Computed values

crystal  system  theory  remark  E_segr vs the same defect in bulk Al3Sc (<0 = bound) [eV]
diffusion of the interstitial N along the coincidence interface of Al3Sc(111) with Ru(0001)  commensurate 3:13 supercell, rotated 16.1°, with Ru strained 2.7%/2.7%  GGA-PBEsol  the same calculation in r2SCAN missed its lab check; an idealized interface  -0.62
diffusion of the pair of substitutional Mg and a vacancy on Al sites along the Σ5 (310)[001] symmetric tilt grain boundary in L12 Al3Sc  -  GGA-PBEsol  not checked against measurements  -1.35